DFT results

Formula	Symmetry	Functional	Refractive-index anisotropy at 589 nm	Refractive index n (λ = 589 nm)	Calculated energy of the absorption threshold above the fundamental gap [eV]	measured
Si2P4O3F2	C2	an independent-particle absorption spectrum (r²SCAN+rVV10, shifted to HSE06's gap)	0.556	2.19	0.00	-
Al12Sr8O21Te2	#8	an independent-particle absorption spectrum (r²SCAN, shifted to HSE06's gap)	0.058	1.88	0.01	-
AgMoO6As	#62	an independent-particle absorption spectrum (r²SCAN, shifted to HSE06's gap)	0.288	2.21	0.22	-
LiMoO6As	#33	an independent-particle absorption spectrum (r²SCAN, shifted to HSE06's gap)	0.126	1.92	0.15	-
SiC	#166	an independent-particle absorption spectrum (r²SCAN+rVV10, shifted to HSE06's gap)	0.059	3.07	0.33	SiC (6H, P63mc): refractive index 2.6894 (at 498 nm); SiC (phase not stated): size of the birefringence 0.043 (visible)
SnF3 (tin fluoride)	#148	an independent-particle absorption spectrum (r²SCAN+rVV10, shifted to HSE06's gap)	0.026	1.69	0.27	-
Li2BaS2 (lithium barium sulfide)	#139	an independent-particle absorption spectrum (r²SCAN+rVV10, shifted to HSE06's gap)	0.012	2.23	0.33	-
BaBeS2	I-4m2	an independent-particle absorption spectrum (r²SCAN+rVV10, shifted to HSE06's gap)	0.049	2.50	0.03	-